Simulation summary

With GGA-PBEsol, we obtain for orthorhombic Mo2Pd5Ir in Amm2 (remark: without LO-TO splitting) a top zone-centre optical mode of 233 cm⁻¹.
With HSE, we obtain for rhombohedral In5Ga2P5As2 in R3m (at 3 GPa) a lowest zone-center optical phonon frequency (negative if imaginary) of 31.05 cm⁻¹.
Calculations on trigonal InGeAsS in P3m1 with rev-vdW-DF2 yield a bulk modulus K of 31 GPa.
Calculations on La2AlTe in Cmcm (on the lattice of La2InTe) with r²SCAN yield a mean nearest-neighbour distance of 3.159 Å and an average distance from the Al site to its 9 nearest neighbors of 3.274 Å.
With MACE-MPA-0 (machine-learned potential), we obtain for tetragonal Ca2PdH4 in I4/mmm a C44 of 17.61 GPa, a polycrystalline Poisson's ratio ν (Hill average) of 0.261, an aggregate compressional wave velocity VP of 4.702 km/s, an aggregate shear-wave velocity VS of 2.675 km/s and an elastic-constant Debye temperature TD of 379.5 K.
Calculations on trigonal GaAsSiSe in P3m1 with r2SCAN+D3(BJ) yield a mean atomic volume of 24 Å3/atom.
Calculations on monoclinic BaPbZnO2Br2 in Cm with r2SCAN+rVV10 yield a me* of 0.88 m_0.
With r²SCAN, we obtain for BaCaBiF in P4/nmm (remark: doubtful) a direction-averaged hole mass mh (harmonic mean) of 0.939 m_0.
Calculations on tetragonal Cs4Cu3AgPo4 in I-42m with r2SCAN+D3(BJ)-ATM (remark: doubtful: the cell and its end members may not have kept one structure) yield a ΔE_mix vs. P4/nmm CsAgPo and P4/nmm CsCuPo of 7.086 meV/atom.
With r²SCAN, we obtain for Rb3KI4 in Cmmm (remark: without LO-TO splitting) a top zone-centre optical mode of 103 cm⁻¹.
Calculations on monoclinic MgCd2HgS4 in Pm (-2.4% uniaxial strain parallel to [001]) with HSE yield a calculated band gap Eg of 2.1 eV.
Calculations on rhombohedral Ga2Al5P4Sb3 in R3m with HISS yield a calculated band gap Eg of 0.8 eV.